Calculated properties

We ran GGA-PBE on InGaAsSb (space group P3m1) and found that its volume is 30 Å³ per atom.
We ran GGA-PBE on MoAs (space group I41md) (-1% biaxial strain in the (001) plane) and found that its volume is 16 Å³ per atom.